DFT results

Compound	Symmetry	Method	Cell volume per atom [Å3/atom]
intermetallic La2Cd3Pb3	Pmmm	DFT-r2SCAN	28.0
RaBa3Ta2O9	P3	DFT-PBEsol	16.5